Computed values

| compound | symmetry | theory | direct-transition absorption onset at α = 1 × 10⁴ cm⁻¹ [eV] | calculated absorption edge offset above Eg [eV] | direct-transition absorption onset at α = 10 × 10⁴ cm⁻¹ [eV] | 589 nm absorption coefficient due to k-conserving transitions [per μm] | maximum theoretical PV efficiency for a 0.5-micrometer-thick absorber (direct absorption only) [%] |
|---|---|---|---|---|---|---|---|
| Be2YRbCl8 | R-3 | r2SCAN+rVV10 shifted to the HSE06 gap | 5.34 | 0.06 | 6.02 | 0.00 | 0.0 |
| BaAl4As2O12 | I4/m | r2SCAN shifted to the HSE06 gap | 6.41 | 0.49 | 6.87 | 0.00 | 0.0 |
| Li2RbBr2Cl | Cmcm | r2SCAN+rVV10 shifted to the HSE06 gap | 5.95 | 0.16 | 6.69 | 0.00 | 0.0 |
| silver ditungstate | P-1 | r2SCAN shifted to the HSE06 gap | 3.13 | 0.27 | 3.65 | 0.00 | 3.2 |